DFT results

Within HSE06, a neutral missing Sr atom in SrAgO₂ (P4/mmm) (relative to the pure elements, supercell of 32 atoms) (remark: doubtful: it includes the strain energy of another functional's geometry) is found to have a formation energy of 7.32 eV. A substitutional K impurity at the Rb site (8-fold site) in Rb₃MgH₅ (I4/mcm) (site fraction 1/12) was studied in LDA (remark: doubtful: it includes the strain energy of another functional's geometry), where its substitution energy equals -0.02 eV.